First-principles data

crystal	symmetry	system	method	result
Ta2N	P-31m	Co on N's site, the lowest of the inequivalent sites	r²SCAN	q_Bader(Co) -1.72 e; atomic magnetic moment of cobalt 0.0 μ_B; relaxation volume ΔV_rel 11.6 Å³; shortest cobalt-tantalum distance 2.32 Å
alpha-alumina	-	Co_i, charge +3, atom: Co with 6 O at 1.88 Å and 2 Al at 2.26 Å, part of the defect	r²SCAN	net Bader charge on Co in the ground state 1.20 e